crystal	space group	case	functional	result
GaAsSe	Pm, no. 6	-	r²SCAN	volumetric mass density 4.75 g/cm^3; energy above the lowest-energy combination of other phases 31 meV atom⁻¹; cohesive energy per atom 3.21 eV per atom
ScRuMoO$_{6}$	C2, no. 5	-	r²SCAN	volumetric mass density 5.59 g/cm^3; energy above the lowest-energy combination of other phases 71 meV atom⁻¹; cohesive energy per atom 5.93 eV per atom
CaCr$_{2}$S$_{4}$	Pnma, no. 62	-	r²SCAN	rigidity modulus 54 GPa; modulus of elasticity 135 GPa
BeMnAlBO$_{6}$	P2$_{1}$/c, no. 14	-	r²SCANh	maximum local magnetic moment 2.47 μ_B; μ_0M_s 0.00 T; energy gain of the FM state over the most stable alternative spin configuration -2 meV per magnetic atom
HfCuAg$_{2}$	P4/nmm, no. 129	-	r²SCAN	volumetric mass density 11.15 g/cm^3; energy above the lowest-energy combination of other phases 41 meV atom⁻¹; cohesive energy per atom 4.06 eV per atom; D(E$_{F}$) 0.40 per eV per atom
FeGa$_{2}$Sn	C2/m, no. 12	-	r²SCAN	formation energy from the elements 0.00 eV per atom
ScFe10Co5Be32	F-43m	-	r²SCAN	rigidity modulus 145 GPa; modulus of elasticity 325 GPa
Pm$_{3}$Ag$_{2}$	P4/mmm, no. 123	(105)-oriented surface	r²SCAN	workfunction 3.26 eV